Relaxed structures from a DFT study of these cases:
- C on Si's site with added H near the interface of SiO2 on 4H-SiC(11-20)
- C on Si's site near the interface of SiO2 on 4H-SiC(11-20)

They can include metastable forms and reference structures, such as a clean host or a free molecule. Learned potentials proposed many of the starting structures, and made any amorphous part.

A periodic cell (C81H5O57Si105, charge -2, net moment 1 μB), relaxed in r2SCAN:
248
Lattice="10.6618 0 0 0 10.0772 0 0.455 0.5969 26.1351" pbc="T T T"
C 8.104 2.112 0.519
Si 2.803 0.151 0.632
C 2.823 2.076 0.589
C 6.409 9.525 0.6
Si 8.117 0.205 0.714
Si 4.572 5.185 0.729
C 4.545 7.068 0.655
C 10.048 7.22 0.738
Si 6.331 7.632 0.671
C 1.084 9.511 0.745
Si 1.023 2.632 0.778
Si 6.328 2.718 0.778
C 0.932 4.527 0.78
C 6.337 4.591 0.822
Si 9.921 5.351 0.797
Si 1.175 7.666 0.893
Si 9.025 2.726 2.144
Si 5.445 0.123 2.157
Si 0.134 0.168 2.222
Si 3.698 2.663 2.195
C 3.684 4.547 2.243
C 7.269 7.105 2.215
Si 9.041 7.769 2.239
C 3.671 9.611 2.192
C 9.013 9.658 2.226
C 0.122 2.05 2.261
C 5.463 2.027 2.26
C 9.029 4.616 2.275
Si 1.911 5.161 2.296
Si 7.25 5.224 2.317
Si 3.733 7.717 2.257
C 1.982 7.03 2.372
Si 2.798 0.162 3.741
C 2.798 2.054 3.745
C 8.138 2.086 3.72
C 6.357 9.619 3.727
Si 8.123 0.193 3.772
Si 1.016 2.674 3.798
Si 6.354 2.677 3.788
C 1.017 4.556 3.822
C 6.352 4.569 3.817
Si 4.578 5.199 3.792
Si 9.91 5.211 3.82
C 4.607 7.093 3.78
C 9.909 7.109 3.782
Si 1.03 7.719 3.833
Si 6.371 7.739 3.755
C 1.025 9.604 3.759
Si 0.134 0.15 5.31
Si 5.474 0.167 5.29
C 0.131 2.049 5.323
C 5.467 2.059 5.318
Si 3.688 2.677 5.3
Si 9.02 2.688 5.299
C 3.691 4.567 5.324
C 9.021 4.576 5.348
Si 1.915 5.2 5.347
Si 7.243 5.208 5.346
C 1.921 7.092 5.348
C 7.248 7.104 5.308
Si 3.697 7.721 5.312
Si 9.025 7.732 5.322
C 3.69 9.61 5.292
C 9.015 9.619 5.301
Si 2.8 0.162 6.844
Si 8.126 0.168 6.839
C 2.798 2.057 6.836
C 8.13 2.063 6.838
C 4.583 7.096 6.843
C 6.35 9.611 6.836
Si 1.019 2.678 6.865
Si 6.353 2.682 6.862
C 1.026 4.568 6.878
C 6.358 4.572 6.877
Si 4.583 5.203 6.864
Si 9.912 5.204 6.892
C 9.91 7.098 6.86
Si 1.025 7.724 6.867
Si 6.357 7.726 6.851
C 1.023 9.61 6.851
C 5.462 2.057 8.397
C 10.788 2.058 8.398
Si 3.686 2.678 8.382
Si 9.012 2.684 8.399
C 3.698 4.568 8.401
C 9.024 4.574 8.437
Si 1.918 5.2 8.415
Si 7.25 5.203 8.417
C 1.919 7.095 8.398
C 7.248 7.097 8.385
Si 3.696 7.72 8.38
Si 9.024 7.722 8.398
C 3.685 9.607 8.38
C 9.013 9.611 8.381
Si 5.46 10.234 8.383
Si 10.792 10.242 8.392
C 2.789 2.051 9.901
C 8.119 2.057 9.919
Si 1.013 2.673 9.948
Si 6.354 2.681 9.948
C 1.028 4.566 9.942
C 4.587 7.09 9.906
C 9.921 7.101 9.932
Si 1.028 7.722 9.932
Si 6.363 7.722 9.919
C 1.014 9.604 9.926
C 6.343 9.611 9.924
Si 2.788 10.235 9.916
Si 8.118 10.255 9.915
C 6.379 4.572 9.962
Si 4.582 5.197 9.951
Si 9.924 5.2 9.998
Si 3.651 2.674 11.445
C 7.284 7.103 11.447
Si 3.691 7.707 11.43
C 8.996 9.639 11.445
C 10.787 2.034 11.475
C 5.434 2.066 11.483
Si 9.03 2.675 11.487
C 3.656 4.56 11.48
Si 1.859 5.201 11.504
Si 7.316 5.197 11.498
C 1.915 7.101 11.464
Si 9.043 7.771 11.455
C 3.671 9.597 11.46
Si 10.783 10.247 11.464
Si 5.435 10.251 11.459
C 9.115 4.537 11.582
C 2.712 2.035 12.911
C 4.645 7.032 12.898
Si 6.379 7.74 12.947
C 8.069 2.029 12.97
Si 6.335 2.68 13.038
C 9.929 4.384 12.967
C 0.911 4.585 13.029
C 6.372 4.566 13.006
Si 4.589 5.156 12.996
H 9.936 6.21 12.979
C 9.945 7.293 13.012
Si 1.071 7.78 13.005
C 1.004 9.641 13.014
C 6.297 9.626 12.991
Si 2.761 10.247 12.992
Si 8.075 10.235 12.985
Si 0.938 2.722 13.054
Si 9.041 2.756 14.341
C 9.12 4.61 14.322
Si 3.543 2.594 14.422
Si 7.338 5.294 14.428
Si 3.847 7.668 14.392
Si 1.926 5.315 14.546
C 2.064 7.201 14.519
C 7.259 7.163 14.492
Si 9.004 7.757 14.534
C 3.715 9.512 14.483
C 8.964 9.6 14.493
Si 10.692 10.22 14.522
C 5.339 2.038 14.565
C 10.741 2.01 14.623
C 3.699 4.5 14.567
Si 5.44 10.218 14.579
H 8.48 10.031 15.375
H 2.856 2.091 15.628
O 4.752 7.24 15.734
O 6.485 4.97 15.801
O 0.955 5.058 15.825
Si 10.01 5.324 15.802
O 9.698 6.938 15.83
O 3.05 9.461 15.815
O 6.181 9.453 15.845
O 8.425 2.348 15.874
O 5.441 2.691 15.886
Si 5.007 4.296 15.948
Si 1.773 8.387 15.942
O 0.545 9.437 15.871
Si 6.288 7.804 15.952
O 0.32 2.393 16.05
Si 9.609 2.828 16.879
O 9.514 4.458 17.099
O 1.668 7.584 17.339
O 4.419 4.647 17.41
O 6.928 7.469 17.421
O 9.553 2.153 18.323
Si 1.738 7.784 18.927
Si 7.169 8.107 18.896
Si 4.579 4.291 18.962
O 8.612 8.861 18.961
O 3.31 8.051 19.213
O 5.872 9.049 19.152
O 3.975 2.843 19.272
O 0.639 8.908 19.337
O 6.14 4.29 19.365
O 3.75 10.451 19.602
O 1.417 6.466 19.826
Si 4.417 9.029 19.848
Si 9.295 2.133 19.902
O 3.787 5.346 19.877
Si 9.844 9.212 19.977
O 7.205 7.066 20.129
Si 3.309 1.754 20.229
O 1.712 1.967 20.246
O 7.753 2.425 20.258
O 9.713 0.674 20.408
O 10.18 3.214 20.715
Si 6.868 3.695 20.683
Si 2.494 5.7 20.774
Si 0.999 2.972 21.295
O 7.744 4.868 21.344
O 1.786 4.382 21.366
O 9.743 8.425 21.377
O 4.59 8.657 21.412
Si 7.184 6.358 21.583
O 3.726 1.786 21.788
O 5.772 3.297 21.777
O 3.029 6.606 22.011
O 5.666 6.374 22.157
Si 4.412 7.375 22.386
Si 4.997 2.215 22.673
O 8.123 7.019 22.715
O 1.014 2.311 22.781
Si 9.002 8.369 22.808
O 5.928 0.945 22.952
O 8.009 9.601 23.101
Si 7.211 0.679 23.909
O 8.098 2.043 23.912
O 4.403 7.892 23.907
O 10.05 3.782 24.05
O 10.136 8.279 23.96
O 4.522 2.873 24.051
Si 0.866 3.137 24.168
O 2.235 4.021 24.333
O 7.599 4.568 24.435
Si 8.652 3.311 24.758
Si 3.64 3.658 25.14
Si 3.961 8.344 25.39
Si 10.302 8.973 25.41
O 6.488 10.483 25.352
O 4.327 5.086 25.531
Si 7.765 5.793 25.521
O 7.441 7.412 25.463
O 0.969 9.943 25.509
O 3.872 9.982 25.479
O 9.147 10.11 25.517
O 0.768 2.451 25.632
H 6.019 2.89 25.74
O 9.376 5.644 25.692
O 2.47 7.734 25.701
H 1.915 5.525 26.047

A periodic cell (C81H5O57Si105, charge -1), relaxed in r2SCAN:
248
Lattice="10.6618 0 0 0 10.0772 0 0.455 0.5969 26.1351" pbc="T T T"
C 8.099 2.116 0.525
Si 2.8 0.157 0.626
C 2.816 2.08 0.59
C 6.414 9.521 0.616
Si 8.116 0.213 0.717
Si 4.567 5.189 0.726
C 4.547 7.079 0.66
C 10.045 7.223 0.741
Si 6.339 7.625 0.666
Si 1.012 2.634 0.771
Si 6.325 2.726 0.774
C 0.928 4.531 0.783
C 6.333 4.598 0.821
Si 9.916 5.353 0.795
C 1.082 9.515 0.758
Si 1.171 7.67 0.892
Si 9.016 2.73 2.146
Si 0.122 0.171 2.229
Si 5.444 0.15 2.168
Si 3.692 2.669 2.192
C 3.681 4.553 2.244
C 7.266 7.109 2.223
Si 9.043 7.771 2.24
C 3.671 9.617 2.197
C 9.009 9.659 2.23
C 5.457 2.039 2.26
C 0.114 2.055 2.262
C 9.023 4.622 2.277
Si 1.907 5.162 2.296
Si 7.244 5.224 2.318
Si 3.715 7.712 2.256
C 1.978 7.033 2.373
C 2.79 2.059 3.742
C 8.13 2.088 3.723
C 6.353 9.616 3.727
Si 2.797 0.166 3.755
Si 8.125 0.194 3.766
Si 1.008 2.679 3.801
Si 6.347 2.682 3.792
C 1.014 4.561 3.823
C 6.347 4.572 3.82
Si 4.574 5.198 3.793
Si 9.906 5.212 3.823
C 4.608 7.099 3.778
C 9.911 7.114 3.787
Si 1.032 7.718 3.831
Si 6.376 7.731 3.773
C 1.024 9.608 3.765
Si 0.13 0.166 5.316
Si 5.461 0.166 5.295
C 0.125 2.057 5.325
C 5.461 2.059 5.319
Si 3.681 2.681 5.303
Si 9.014 2.692 5.305
C 3.685 4.572 5.325
C 9.017 4.579 5.349
C 7.25 7.103 5.314
Si 3.696 7.722 5.318
Si 9.021 7.731 5.329
C 3.685 9.611 5.294
C 9.01 9.623 5.302
Si 1.909 5.2 5.352
Si 7.24 5.206 5.352
C 1.918 7.096 5.351
Si 2.795 0.165 6.846
C 2.792 2.059 6.836
C 8.125 2.066 6.84
C 4.582 7.098 6.846
C 6.348 9.614 6.835
Si 8.125 0.171 6.851
Si 1.013 2.682 6.871
Si 6.348 2.684 6.868
C 1.021 4.571 6.88
C 6.353 4.574 6.878
Si 4.579 5.202 6.871
Si 9.907 5.205 6.898
C 9.91 7.102 6.861
Si 1.026 7.723 6.88
Si 6.357 7.725 6.856
C 1.017 9.611 6.85
C 5.457 2.062 8.399
C 10.783 2.06 8.4
Si 3.681 2.681 8.388
Si 9.007 2.687 8.407
C 3.693 4.57 8.403
C 9.019 4.577 8.439
Si 1.913 5.201 8.422
Si 7.245 5.204 8.424
C 1.917 7.096 8.402
C 7.245 7.1 8.387
Si 3.691 7.719 8.388
Si 9.022 7.723 8.405
C 3.681 9.608 8.378
C 9.009 9.612 8.382
Si 5.457 10.244 8.389
Si 10.785 10.244 8.398
C 2.784 2.053 9.902
C 8.116 2.06 9.923
C 1.023 4.568 9.944
C 4.585 7.092 9.908
C 9.918 7.103 9.935
Si 1.025 7.723 9.94
Si 6.361 7.722 9.93
C 1.01 9.607 9.926
C 6.338 9.612 9.922
Si 2.784 10.238 9.925
Si 8.114 10.259 9.921
Si 1.008 2.676 9.955
Si 6.351 2.684 9.956
C 6.375 4.574 9.964
Si 4.577 5.198 9.959
Si 9.919 5.202 10.004
Si 3.688 7.707 11.438
C 8.992 9.64 11.446
C 10.783 2.037 11.477
C 5.43 2.067 11.485
Si 3.647 2.677 11.451
Si 9.03 2.68 11.499
C 3.651 4.562 11.483
Si 1.855 5.202 11.511
Si 7.311 5.199 11.504
C 1.912 7.103 11.466
C 7.28 7.104 11.45
Si 9.039 7.771 11.462
C 3.667 9.598 11.459
Si 5.43 10.252 11.463
Si 10.779 10.251 11.47
C 9.11 4.542 11.583
C 2.709 2.037 12.913
C 4.641 7.033 12.901
C 8.064 2.03 12.974
Si 6.331 2.682 13.045
C 9.926 4.387 12.969
C 0.906 4.586 13.031
C 6.368 4.567 13.008
Si 4.585 5.157 13.004
H 9.933 6.211 12.983
C 9.941 7.295 13.015
Si 6.374 7.741 12.955
Si 1.068 7.781 13.014
C 0.999 9.643 13.015
C 6.291 9.627 12.992
Si 2.755 10.25 12.996
Si 8.07 10.238 12.99
Si 0.935 2.723 13.059
C 9.117 4.608 14.323
Si 3.539 2.595 14.429
Si 9.032 2.753 14.353
Si 7.336 5.295 14.433
Si 3.843 7.669 14.399
C 2.059 7.202 14.523
C 7.256 7.163 14.494
Si 9 7.757 14.54
C 3.711 9.512 14.485
C 8.959 9.601 14.494
Si 10.687 10.222 14.528
C 5.335 2.039 14.569
C 10.736 2.012 14.625
C 3.695 4.501 14.571
Si 1.922 5.316 14.552
Si 5.435 10.219 14.586
H 8.475 10.031 15.376
H 2.849 2.089 15.63
O 4.749 7.24 15.736
O 6.482 4.968 15.803
O 0.952 5.057 15.829
Si 10.006 5.323 15.807
O 9.695 6.937 15.83
O 3.043 9.464 15.813
O 6.179 9.452 15.845
O 8.421 2.345 15.882
O 5.434 2.691 15.889
Si 1.768 8.388 15.95
O 0.539 9.437 15.873
O 0.316 2.396 16.05
Si 5.003 4.297 15.956
Si 6.285 7.803 15.959
Si 9.607 2.828 16.886
O 9.508 4.457 17.102
O 1.664 7.586 17.345
O 4.417 4.651 17.416
O 6.926 7.467 17.426
O 9.557 2.151 18.328
Si 1.734 7.781 18.935
Si 7.168 8.106 18.902
Si 4.577 4.292 18.969
O 8.61 8.862 18.964
O 3.307 8.045 19.221
O 5.869 9.045 19.157
O 3.977 2.841 19.274
O 0.636 8.905 19.347
O 6.137 4.294 19.376
O 3.745 10.448 19.603
O 1.413 6.463 19.834
Si 4.413 9.027 19.849
Si 9.294 2.132 19.906
O 3.783 5.343 19.888
Si 9.839 9.214 19.98
O 7.209 7.068 20.14
Si 3.305 1.753 20.226
O 1.709 1.97 20.244
O 7.751 2.422 20.26
O 9.711 0.675 20.416
O 10.175 3.215 20.723
Si 6.868 3.691 20.688
Si 2.49 5.699 20.781
Si 0.997 2.973 21.293
O 1.782 4.382 21.379
O 7.742 4.863 21.355
O 9.728 8.43 21.384
O 4.588 8.659 21.416
Si 7.185 6.355 21.589
O 3.719 1.784 21.789
O 5.78 3.283 21.79
O 3.028 6.604 22.021
O 5.668 6.375 22.168
Si 4.412 7.375 22.383
Si 4.986 2.21 22.674
O 8.124 7.01 22.731
O 1.012 2.308 22.783
Si 8.994 8.366 22.812
O 5.9 0.931 22.982
O 7.991 9.586 23.131
Si 7.188 0.667 23.923
O 8.075 2.03 23.933
O 4.406 7.894 23.911
O 10.135 8.287 23.965
O 4.511 2.875 24.055
O 10.038 3.776 24.051
Si 0.856 3.136 24.162
O 2.219 4.028 24.344
O 7.59 4.564 24.44
Si 8.642 3.306 24.754
Si 3.629 3.665 25.133
Si 3.96 8.349 25.384
Si 10.301 8.979 25.41
O 6.473 10.47 25.38
O 4.317 5.091 25.535
Si 7.764 5.794 25.514
O 7.446 7.417 25.468
O 0.967 9.953 25.529
O 3.868 9.989 25.484
O 9.148 10.115 25.529
O 0.759 2.451 25.632
H 6.013 2.887 25.742
O 9.374 5.648 25.691
O 2.471 7.742 25.706
H 1.908 5.527 26.048

A periodic cell (C81H5O57Si105, net moment 1 μB), relaxed in r2SCAN:
248
Lattice="10.6618 0 0 0 10.0772 0 0.455 0.5969 26.1351" pbc="T T T"
C 8.099 2.117 0.525
Si 2.8 0.159 0.623
C 2.818 2.081 0.59
C 6.414 9.522 0.615
Si 8.115 0.214 0.714
Si 4.567 5.191 0.723
C 4.547 7.08 0.66
C 10.045 7.224 0.741
Si 6.339 7.626 0.664
Si 1.013 2.635 0.77
Si 6.325 2.726 0.771
C 0.928 4.532 0.783
C 6.332 4.598 0.82
Si 9.916 5.354 0.792
C 1.082 9.516 0.758
Si 1.171 7.671 0.889
Si 9.016 2.731 2.142
Si 0.121 0.172 2.226
Si 5.444 0.152 2.164
Si 3.692 2.67 2.189
C 3.681 4.554 2.244
C 7.265 7.109 2.224
Si 9.042 7.772 2.236
C 3.67 9.618 2.197
C 9.009 9.66 2.231
C 5.457 2.04 2.26
C 0.114 2.056 2.264
C 9.023 4.622 2.278
Si 1.907 5.163 2.293
Si 7.244 5.225 2.314
Si 3.714 7.714 2.253
C 1.977 7.034 2.374
C 2.79 2.06 3.744
C 8.13 2.089 3.725
C 6.352 9.617 3.727
Si 2.797 0.168 3.751
Si 8.123 0.195 3.762
Si 1.008 2.68 3.797
Si 6.347 2.683 3.787
C 1.013 4.562 3.824
C 6.346 4.573 3.821
Si 4.574 5.2 3.789
Si 9.906 5.213 3.819
C 4.607 7.1 3.779
C 9.91 7.115 3.789
Si 1.032 7.719 3.827
Si 6.375 7.733 3.769
C 1.023 9.609 3.766
Si 0.129 0.167 5.312
Si 5.46 0.167 5.289
C 0.124 2.058 5.329
C 5.46 2.06 5.321
Si 3.681 2.682 5.298
Si 9.013 2.693 5.299
C 3.685 4.573 5.326
Si 1.909 5.202 5.346
Si 7.239 5.208 5.347
C 7.249 7.104 5.316
Si 3.695 7.723 5.314
Si 9.02 7.732 5.324
C 3.684 9.612 5.296
C 9.009 9.624 5.304
C 9.017 4.58 5.352
C 1.917 7.098 5.353
Si 2.794 0.165 6.841
Si 8.124 0.171 6.845
C 2.791 2.06 6.839
C 8.123 2.067 6.843
C 4.581 7.099 6.849
C 6.347 9.615 6.836
Si 1.013 2.683 6.867
Si 6.346 2.685 6.862
C 1.021 4.572 6.882
C 6.353 4.575 6.88
Si 4.578 5.204 6.866
Si 9.908 5.209 6.892
C 9.909 7.104 6.864
Si 1.025 7.724 6.876
Si 6.355 7.727 6.85
C 1.016 9.613 6.853
C 5.455 2.062 8.401
C 10.782 2.061 8.407
Si 3.678 2.682 8.383
Si 9.008 2.691 8.394
C 3.695 4.571 8.406
C 9.018 4.579 8.444
Si 1.916 5.204 8.413
Si 7.243 5.207 8.417
C 1.915 7.098 8.407
C 7.244 7.101 8.388
Si 3.691 7.721 8.384
Si 9.02 7.723 8.399
C 3.679 9.609 8.382
C 9.007 9.614 8.385
Si 5.455 10.243 8.383
Si 10.784 10.244 8.394
C 2.781 2.053 9.908
C 8.109 2.067 9.919
Si 6.338 2.687 9.948
C 1.026 4.568 9.941
C 4.584 7.094 9.911
C 9.915 7.102 9.939
Si 1.024 7.724 9.939
Si 6.361 7.721 9.924
C 1.007 9.611 9.933
C 6.337 9.613 9.924
Si 2.784 10.237 9.922
Si 8.11 10.255 9.915
Si 1.008 2.679 9.952
C 6.376 4.575 9.969
Si 4.575 5.202 9.955
Si 9.929 5.204 9.992
Si 3.652 2.678 11.444
Si 3.69 7.705 11.438
C 8.989 9.649 11.446
C 5.43 2.064 11.486
C 10.771 2.05 11.5
Si 9.004 2.652 11.465
C 3.648 4.561 11.487
Si 1.856 5.202 11.497
Si 7.301 5.2 11.506
C 1.91 7.099 11.473
C 7.285 7.101 11.451
Si 9.037 7.782 11.454
C 3.666 9.597 11.463
Si 5.43 10.247 11.46
Si 10.777 10.25 11.473
C 9.131 4.539 11.609
C 2.728 2.037 12.922
C 4.642 7.03 12.904
C 8.065 2.031 12.979
Si 6.319 2.679 13.041
C 0.873 4.573 13.024
C 6.365 4.562 13.008
C 9.937 4.639 12.956
Si 4.582 5.157 13.006
H 9.932 6.247 12.978
C 9.942 7.34 13.014
Si 6.375 7.735 12.955
Si 1.077 7.789 13.016
C 1.003 9.65 13.019
C 6.291 9.624 12.993
Si 2.764 10.24 13
Si 8.066 10.227 12.99
Si 0.99 2.682 13.062
C 9.146 4.573 14.292
Si 3.554 2.593 14.448
Si 8.975 2.695 14.41
Si 7.328 5.29 14.427
Si 3.848 7.664 14.405
C 2.059 7.197 14.525
C 7.26 7.154 14.494
Si 8.996 7.762 14.543
C 3.711 9.508 14.492
C 8.953 9.604 14.503
Si 10.686 10.21 14.529
C 5.342 2.031 14.572
C 10.71 2.01 14.6
C 3.698 4.497 14.576
Si 1.932 5.316 14.573
Si 5.438 10.209 14.592
H 8.468 10.028 15.388
H 2.847 2.081 15.637
O 4.755 7.23 15.736
O 6.496 4.949 15.799
O 0.965 5.045 15.844
Si 10.023 5.308 15.811
O 9.698 6.912 15.807
O 6.187 9.442 15.844
O 3.044 9.456 15.817
O 8.399 2.354 15.924
O 5.431 2.686 15.89
O 0.541 9.434 15.872
O 0.295 2.425 16.011
Si 5.008 4.296 15.971
Si 6.29 7.794 15.973
Si 1.769 8.382 15.965
Si 9.617 2.832 16.913
O 9.501 4.458 17.099
O 1.652 7.574 17.348
O 4.42 4.654 17.419
O 6.941 7.453 17.425
O 9.597 2.14 18.335
Si 1.727 7.782 18.945
Si 7.17 8.096 18.91
Si 4.573 4.299 18.981
O 8.607 8.859 18.96
O 5.863 9.028 19.138
O 3.297 8.062 19.209
O 3.96 2.854 19.275
O 0.625 8.906 19.338
O 6.136 4.296 19.372
O 3.77 10.46 19.598
O 1.411 6.464 19.841
Si 4.414 9.028 19.847
Si 9.303 2.127 19.919
O 3.784 5.363 19.883
Si 9.833 9.206 19.986
O 7.213 7.061 20.145
Si 3.306 1.753 20.23
O 1.707 1.957 20.246
O 7.756 2.43 20.228
O 9.703 0.667 20.424
O 10.182 3.211 20.728
Si 6.871 3.69 20.682
Si 2.49 5.699 20.788
Si 1.005 2.965 21.299
O 1.794 4.373 21.373
O 7.745 4.858 21.354
O 9.723 8.417 21.383
O 4.59 8.651 21.409
Si 7.185 6.348 21.597
O 3.716 1.786 21.792
O 5.783 3.27 21.777
O 3.027 6.604 22.026
O 5.667 6.368 22.168
Si 4.414 7.372 22.385
Si 4.988 2.208 22.674
O 8.123 7.003 22.738
O 1.015 2.303 22.787
Si 8.993 8.36 22.816
O 5.899 0.927 22.981
O 7.991 9.583 23.13
Si 7.188 0.664 23.921
O 8.074 2.028 23.931
O 4.41 7.898 23.909
O 10.038 3.773 24.049
O 10.138 8.286 23.964
O 4.518 2.883 24.052
Si 0.856 3.134 24.164
O 2.219 4.027 24.345
O 7.588 4.563 24.439
Si 8.641 3.305 24.749
Si 3.631 3.667 25.13
Si 3.961 8.351 25.381
Si 10.302 8.98 25.408
O 6.473 10.469 25.38
O 4.316 5.094 25.536
Si 7.764 5.794 25.511
O 7.447 7.418 25.469
O 0.968 9.954 25.53
O 3.869 9.991 25.484
O 9.148 10.115 25.528
O 0.757 2.451 25.636
H 6.011 2.882 25.743
O 9.374 5.647 25.69
O 2.472 7.742 25.706
H 1.908 5.528 26.048

A periodic cell (C81H5O57Si105, charge +1), relaxed in r2SCAN:
248
Lattice="10.6618 0 0 0 10.0772 0 0.455 0.5969 26.1351" pbc="T T T"
C 8.111 2.118 0.52
Si 2.811 0.159 0.614
C 2.831 2.08 0.582
C 6.426 9.524 0.607
Si 8.127 0.216 0.705
Si 4.577 5.191 0.714
C 4.559 7.08 0.657
C 10.057 7.224 0.735
Si 6.35 7.628 0.654
C 1.093 9.516 0.749
Si 1.026 2.635 0.761
Si 6.338 2.728 0.765
C 0.94 4.532 0.772
C 6.343 4.599 0.814
Si 9.928 5.355 0.78
Si 1.181 7.672 0.881
Si 9.03 2.733 2.131
Si 0.133 0.174 2.216
Si 5.456 0.153 2.155
Si 3.706 2.671 2.179
C 3.693 4.555 2.238
C 7.278 7.112 2.217
Si 3.727 7.715 2.244
Si 9.054 7.774 2.226
C 3.683 9.619 2.191
C 9.021 9.662 2.224
C 5.471 2.041 2.257
C 0.128 2.058 2.258
C 9.036 4.624 2.27
Si 1.92 5.165 2.28
Si 7.257 5.227 2.304
C 1.99 7.035 2.367
Si 2.81 0.17 3.74
C 2.804 2.062 3.738
C 8.144 2.091 3.721
C 6.366 9.619 3.722
Si 8.137 0.198 3.752
Si 1.022 2.682 3.786
Si 6.362 2.685 3.779
C 1.026 4.564 3.815
C 6.36 4.576 3.816
Si 4.588 5.202 3.777
Si 9.92 5.216 3.806
C 4.621 7.101 3.772
C 9.924 7.117 3.781
Si 1.045 7.722 3.815
Si 6.388 7.735 3.758
C 1.037 9.611 3.759
Si 0.144 0.17 5.299
Si 5.475 0.17 5.278
C 0.14 2.06 5.323
C 5.476 2.063 5.318
Si 3.697 2.685 5.285
Si 9.029 2.696 5.289
C 3.7 4.575 5.319
C 9.031 4.582 5.343
Si 1.925 5.205 5.331
Si 7.255 5.211 5.337
C 1.932 7.1 5.344
C 7.263 7.107 5.31
Si 3.71 7.726 5.301
Si 9.034 7.736 5.31
C 3.7 9.614 5.289
C 9.024 9.627 5.299
Si 2.811 0.168 6.827
Si 8.139 0.176 6.835
C 2.81 2.063 6.832
C 8.139 2.07 6.842
Si 4.595 5.207 6.85
C 4.597 7.102 6.841
Si 6.37 7.73 6.838
C 1.032 9.616 6.846
C 6.363 9.619 6.832
Si 1.031 2.686 6.853
Si 6.364 2.689 6.853
C 1.038 4.574 6.872
C 6.37 4.579 6.879
Si 9.924 5.211 6.873
C 9.924 7.108 6.854
Si 1.04 7.728 6.859
C 5.477 2.068 8.403
C 10.799 2.063 8.4
Si 3.697 2.685 8.367
Si 9.027 2.691 8.384
C 3.714 4.574 8.397
C 9.034 4.578 8.43
Si 1.933 5.206 8.395
Si 7.263 5.211 8.409
C 1.932 7.101 8.395
C 7.261 7.106 8.386
Si 3.707 7.725 8.366
Si 9.035 7.731 8.38
C 3.698 9.613 8.374
C 9.023 9.621 8.383
Si 5.474 10.249 8.372
Si 10.801 10.248 8.378
C 2.797 2.053 9.895
C 8.143 2.079 9.941
Si 1.023 2.68 9.935
Si 6.364 2.691 9.945
C 1.04 4.566 9.931
Si 4.603 5.207 9.931
C 4.603 7.098 9.903
C 9.936 7.101 9.912
Si 1.042 7.73 9.916
Si 6.375 7.732 9.909
C 1.022 9.617 9.925
C 6.357 9.623 9.924
Si 2.798 10.239 9.902
Si 8.141 10.242 9.923
C 6.402 4.581 9.98
Si 9.944 5.214 9.957
Si 3.665 2.67 11.421
C 1.935 7.094 11.446
Si 3.702 7.714 11.415
Si 5.442 10.261 11.447
C 5.449 2.076 11.492
C 10.78 2.058 11.503
Si 9.035 2.714 11.47
C 3.671 4.554 11.457
Si 1.9 5.21 11.455
Si 7.317 5.23 11.51
C 7.283 7.114 11.458
Si 9.072 7.68 11.457
C 3.68 9.603 11.452
C 9.021 9.583 11.463
Si 10.785 10.234 11.464
C 9.158 4.64 11.617
C 2.716 2.032 12.893
C 10.037 5.204 12.933
C 4.642 7.036 12.903
Si 6.361 7.781 12.928
C 8.089 2.04 12.973
Si 0.999 2.72 13.04
C 6.345 4.572 13.03
C 0.945 4.663 13.011
Si 4.539 5.155 12.977
C 9.968 6.881 12.985
Si 1.067 7.68 12.999
C 0.984 9.564 12.998
C 6.298 9.65 12.992
Si 2.744 10.216 12.974
Si 8.093 10.207 12.975
Si 6.33 2.674 13.055
C 9.476 4.577 14.243
Si 9.072 2.699 14.343
Si 3.538 2.576 14.414
H 8.427 4.958 14.375
Si 3.843 7.697 14.395
C 9.002 9.476 14.425
Si 6.839 5.484 14.507
C 2.074 7.199 14.529
C 7.213 7.221 14.529
Si 9.038 7.607 14.479
C 3.703 9.534 14.475
Si 10.707 10.153 14.505
C 10.755 1.959 14.575
C 5.334 2.05 14.567
C 3.686 4.483 14.561
Si 1.983 5.331 14.575
Si 5.426 10.243 14.577
H 8.51 9.789 15.356
H 2.85 2.077 15.62
O 4.747 7.304 15.742
O 8.42 2.482 15.838
O 9.705 6.867 15.817
O 3.038 9.483 15.799
O 5.43 2.688 15.889
O 1.099 5.047 15.909
O 6.294 5.033 15.926
Si 10.168 5.305 15.869
O 0.537 9.418 15.874
O 6.179 9.536 15.858
O 0.308 2.407 15.976
Si 4.855 4.236 16.04
Si 6.259 7.905 16.025
Si 1.782 8.388 15.975
Si 9.638 2.826 16.889
O 9.578 4.451 17.108
O 6.92 7.525 17.445
O 1.667 7.577 17.351
O 4.231 4.565 17.465
O 9.565 2.103 18.288
Si 7.149 8.15 18.949
Si 4.508 4.231 19.028
Si 1.738 7.772 18.959
O 8.603 8.874 18.973
O 3.327 7.984 19.207
O 5.839 9.089 19.155
O 4.038 2.733 19.3
O 6.086 4.324 19.338
O 0.636 8.907 19.332
O 3.613 10.377 19.654
Si 9.274 2.121 19.885
O 3.693 5.244 19.948
O 1.385 6.465 19.85
Si 4.387 9.006 19.87
Si 9.844 9.21 19.991
O 1.699 2.038 20.242
O 7.723 2.439 20.151
O 7.169 7.093 20.156
Si 3.275 1.716 20.272
O 9.703 0.676 20.407
Si 6.842 3.695 20.638
O 10.138 3.215 20.691
Si 2.425 5.693 20.838
Si 0.946 2.988 21.312
O 7.723 4.86 21.307
O 9.733 8.42 21.383
O 4.599 8.626 21.421
O 1.668 4.423 21.46
Si 7.167 6.343 21.596
O 5.764 3.252 21.731
O 3.699 1.758 21.825
O 3.007 6.611 22.041
O 5.651 6.336 22.173
Si 4.409 7.352 22.399
Si 4.993 2.201 22.669
O 8.12 6.997 22.723
O 0.972 2.284 22.779
Si 8.995 8.352 22.815
O 5.915 0.928 22.97
O 7.998 9.578 23.124
Si 7.201 0.665 23.915
O 8.088 2.028 23.924
O 4.426 7.885 23.916
O 4.551 2.897 24.044
O 10.139 8.273 23.962
O 10.047 3.783 24.052
Si 0.857 3.123 24.16
O 2.233 3.999 24.328
O 7.596 4.564 24.431
Si 8.65 3.307 24.743
Si 3.645 3.663 25.12
Si 3.972 8.35 25.382
Si 10.312 8.978 25.4
O 6.483 10.473 25.374
O 4.32 5.094 25.53
Si 7.773 5.795 25.503
O 7.455 7.419 25.46
O 0.98 9.951 25.521
O 3.882 9.989 25.478
O 9.16 10.114 25.521
O 0.762 2.446 25.634
H 6.021 2.881 25.74
O 9.381 5.65 25.684
O 2.483 7.74 25.702
H 1.921 5.527 26.036
